Formula	System	Theory	Remark	Isotropic ⁶⁹Ga hyperfine coupling a [MHz]	Axial ⁶⁹Ga hyperfine coupling b (A∥ = a + 2b) [MHz]
gallium nitride (GaN)	interstitial Co atom, charge +1, spin 1, about C3v symmetry, nucleus: Ga with 4 N at 1.94 to 1.96 Å, 3.81 Å from the atom with the most spin, mean of 3 alike	r²SCAN on HSE06 geometries	the isotropic part lacks core polarization; in a test radical the isotropic part was over 25% off the all-electron value	-1.15	-0.35